Simulation summary

When the Mo impurity on the (111) surface of Ir in Fm$\bar{3}$m (stepped (332) slab, no reconstruction, step type: B (close-packed, triangular microfacet), terrace width: 12.5 Å, coverage: 1 Mo per 8.1 Å of step, adatom site: terrace hcp) is calculated with PBEsol (remark: converged only to about 0.04 eV), the ΔΦ relative to the clean surface is -0.87 eV.